Calculated properties

crystal; symmetry; system; functional; remark; mean electron effective mass [m_e]
zinc germanium dinitride; #122; -; WC; -; 0.17
ordered In0.875Ga0.125Se0.625S0.375; #6; freestanding sheet, 1 layer; PBEsol+D3(BJ); -; 0.19
In6GaB3P4As6; #5; -; DFT-r2SCAN; doubtful: the gap is so narrow that the bands may be inverted; 0.14
bismuth scandium oxide; #161; -; DFT (LDA); -; 0.75
WMo4S10; Cm; sheet, 2 layers; HSE12; -; 0.35
Li2BaSiSTe3; #8; -; DFT-HSE06; -; 0.34
KLi2ScSb2; #12; -; DFT-PBEsol; doubtful: the gap is so narrow that the bands may be inverted; 0.76
Zr4Pd4SnGeSi2; Pm; -; DFT-HSE06; -; 0.55
Rb2SrZn2SeS3; Cm; -; DFT (LDA); -; 0.24
Be3HgTe2S2; #35; -; LMBJ; -; 0.21
Ca4GeTe3S2; #1; -; DFT-r2SCAN; doubtful; 0.48
Te4As3PS2; #8; -; r²SCAN+D3(BJ); -; 0.14